Simulation summary

Formula & Space group & System & Functional & Surface energy σ [J/m^2] \\
\hline
Ga3Al4SbAs6(211) surface & C2, monoclinic & - & r2SCAN meta-GGA & 0.76 \\
Heusler Cu2HfAl & Fm-3m & (221) surface & r2SCAN meta-GGA & 2.02 \\